First-principles data

compound; space group; system; method; result; measured
Ta37Se30; Pm; -; r2SCAN+D4; "density 10.96 g/cm³; energy above competing phases 33 meV/atom; states at Fermi level 0.42 per eV per atom"; -
La2Ti2O7 pyrochlore; -; -; r2SCAN+U; "density 5.68 g/cm³; energy above competing phases 53 meV/atom"; La2Ti2O7 (P21): density = 5.6 g/cm³
NaSr2(SO4)2(OH); P31; -; DFT-PBEsol; "density 3.43 g/cm³; energy above competing phases 47 meV/atom"; -
Ta36HgSi17C18; P-6m2; -; DFT (r2SCAN); "density 12.37 g/cm³; cohesive energy 7.54 eV/atom; states at Fermi level 0.282 per eV per atom"; -
K3Sc3Po2Se4; C2/m; -; DFT (r2SCAN); "density 4.69 g/cm³; energy above competing phases 32 meV/atom; cohesive energy 4.05 eV/atom"; -
Sc2Pd6B; R-3m; -; DFT (r2SCAN); "density 9.11 g/cm³; energy above competing phases -20 meV/atom; cohesive energy 5.12 eV/atom; states at Fermi level 0.41 per eV per atom"; -
Al2C; P63/mmc; -; DFT (r2SCAN); "density 2.79 g/cm³; energy above competing phases 99 meV/atom; cohesive energy 5.01 eV/atom"; -
Mo12Ge12Si12H; Pm; no spin; DFT (r2SCAN); "density 7.28 g/cm³; cohesive energy 4.94 eV/atom; states at Fermi level 0.087 per eV per atom"; -
Pb3VO4(PO4); R3m; -; r2SCAN+rVV10; "density 7.67 g/cm³; energy above competing phases 17 meV/atom; cohesive energy 5.19 eV/atom"; -
TiCuGe; P4/nmm; -; DFT (r2SCAN); "density 7.05 g/cm³; energy above competing phases 12 meV/atom; cohesive energy 4.62 eV/atom; states at Fermi level 0.43 per eV per atom"; -
YCr4Ga8; I4/mmm; -; DFT (r2SCAN); "density 6.74 g/cm³; energy above competing phases 21 meV/atom; cohesive energy 3.39 eV/atom; states at Fermi level 0.37 per eV per atom"; -
Ga14TcSiN16; Cm; -; DFT (r2SCAN); "density 6.01 g/cm³; energy above competing phases 131 meV/atom; cohesive energy 4.52 eV/atom"; -
BeGe20Si10N40; Pm; -; DFT (r2SCAN); "density 4.68 g/cm³; energy above competing phases 48 meV/atom; cohesive energy 5.02 eV/atom"; -
Ba2NiZn; R3m; -; r2SCAN+rVV10; "density 4.76 g/cm³; energy above competing phases 43 meV/atom; cohesive energy 2.83 eV/atom; states at Fermi level 0.63 per eV per atom"; -
Mo4Si7; P-4c2; -; DFT (r2SCAN); "density 6.08 g/cm³; energy above competing phases 158 meV/atom; cohesive energy 5.31 eV/atom; states at Fermi level 0.45 per eV per atom"; -
BeZrF6; Pnma; -; DFT-PBEsol; density 3.43 g/cm³; -
Ca4CdO5; C2/m; -; DFT (r2SCAN); "density 2.48 g/cm³; energy above competing phases 489 meV/atom; cohesive energy 4.71 eV/atom"; -
CuCo7As16O48; C2/m; -; hybrid DFT (HSE06); "density 5.69 g/cm³; energy above competing phases 1 meV/atom"; -
Zr8C3Se6; P21/m; -; DFT (r2SCAN); "density 6.53 g/cm³; energy above competing phases 126 meV/atom; cohesive energy 6.24 eV/atom; states at Fermi level 0.26 per eV per atom"; -
Cu6Al5IrTe12; I-4; -; r2SCAN+rVV10; "density 5.81 g/cm³; energy above competing phases 91 meV/atom; cohesive energy 3.67 eV/atom; states at Fermi level 0.17 per eV per atom"; -
Sm6Ni16Si7; Fm-3m; -; DFT (r2SCAN); "density 8.23 g/cm³; energy above competing phases 70 meV/atom; states at Fermi level 0.70 per eV per atom"; -
V3Si; P42/n; no spin; DFT (r2SCAN); "density 5.63 g/cm³; cohesive energy 5.05 eV/atom; states at Fermi level 0.768 per eV per atom"; V3Si (Pm-3n): density = 5.74 g/cm³ (specific gravity)
Ba2Rh2Cu4P5; I4/mmm; -; DFT (r2SCAN); "density 6.24 g/cm³; energy above competing phases 9 meV/atom; cohesive energy 4.37 eV/atom; states at Fermi level 0.42 per eV per atom"; -
HfTi3C3N; Pm; -; DFT (r2SCAN); "density 7.31 g/cm³; energy above competing phases 38 meV/atom; cohesive energy 7.25 eV/atom; states at Fermi level 0.21 per eV per atom"; -
Ir28Zn28B; P3; no spin; DFT (r2SCAN); "density 15.28 g/cm³; cohesive energy 4.51 eV/atom; states at Fermi level 0.35 per eV per atom"; -
SrLa2O4; I-42d; -; DFT (r2SCAN); "density 6.64 g/cm³; cohesive energy 6.42 eV/atom"; -
Co7Ni; Fm-3m; -; DFT (r2SCAN); "density 9.10 g/cm³; energy above competing phases 17 meV/atom; cohesive energy 4.71 eV/atom; states at Fermi level 0.77 per eV per atom"; -
Co2ZrGe; Pnma; -; DFT (r2SCAN); "density 8.11 g/cm³; energy above competing phases 161 meV/atom; cohesive energy 5.11 eV/atom; states at Fermi level 0.36 per eV per atom"; -
CrHf2N4; Fd-3m; -; DFT (r2SCAN); "density 9.10 g/cm³; energy above competing phases 292 meV/atom; cohesive energy 6.26 eV/atom"; -
LiCr2N3; P-3m1; -; DFT (r2SCAN); "density 4.78 g/cm³; energy above competing phases 116 meV/atom; cohesive energy 4.47 eV/atom; states at Fermi level 0.54 per eV per atom"; -
Li2MgSiTe2Se2; Pc; -; r2SCAN+rVV10; "density 3.76 g/cm³; cohesive energy 3.44 eV/atom"; -
Hf5In2B8; P-6m2; -; DFT-PBEsol; "density 10.91 g/cm³; energy above competing phases 27 meV/atom; states at Fermi level 0.32 per eV per atom"; -